First-principles data

r2SCAN+rVV10 run on PtLaSr (Pmmn, No. 59) finished: elastic stiffness constant C44 = 10.6 GPa, elastic stiffness constant C55 = 13.8 GPa, elastic stiffness constant C66 = 17.9 GPa